wurtzite magnesium telluride (P6_3mc), Te vacancy (V_Te) by r2SCAN+rVV10 with HSE06 band edges (remark: further charges may be stable) => (2+/0) charge transition level above the VBM 1.68 eV, (2+/0) charge transition level below the CBM 1.69 eV, (0/-) charge transition level above the VBM 2.83 eV, (0/-) charge transition level below the CBM 0.54 eV
Sc3Ga5O12 (Ia-3d), Sc vacancy by r2SCAN with HSE06 band edges => (+/-) charge transition level above the VBM 1.16 eV, (+/-) charge transition level below the CBM 4.29 eV, (2-/3-) charge transition level above the VBM 1.86 eV, (2-/3-) charge transition level below the CBM 3.58 eV